First-principles data

formula; symmetry; method; optical absorption edge at 1 μm⁻¹ (direct transitions only) [eV]; computed absorption onset relative to the band gap [eV]; optical absorption edge at 10 μm⁻¹ (direct transitions only) [eV]; α_direct at λ = 589 nm [per μm]; ideal solar cell efficiency for a 0.5 μm thick absorber with direct absorption only [%]
Rb2CuZnF6; I4/mmm; r²SCAN shifted to the HSE06 gap; 4.66; 0.03; 5.72; 0.00; 0.0
C14H10Cl4; P2_1; r²SCAN+rVV10 shifted to the HSE06 gap; 4.76; 0.03; 4.89; 0.00; 0.0
Bi3InTa4O16; P1; r²SCAN shifted to the HSE06 gap; 4.33; 0.16; 4.78; 0.00; 0.0
RbK3Br4; Cmmm; r²SCAN+rVV10 shifted to the HSE06 gap; 5.63; 0.01; 6.38; 0.00; 0.0